First-principles data

[HSE06] hexagonal pentaniobium trisilicide, antimony dopant on a niobium site (8-fold site), sublattice concentration 1/20: ΔE_sub = 3.91 eV
[GAM] La3TiPd12 (P4/mmm), Sr substituting for La (site 1 of 2), 1 in 6: ΔE_sub = 1.59 eV
[HSE06] Ca3MgO4 (Pmmm, No. 47), zinc dopant on a magnesium site, sublattice concentration 1/4 (remark: doubtful: it includes the strain energy of another functional's geometry): ΔE_sub = 2.48 eV
[HSE06] VIr3 (Pm-3m, No. 221), gold dopant on a vanadium site, sublattice concentration 1/8: ΔE_sub = 4.02 eV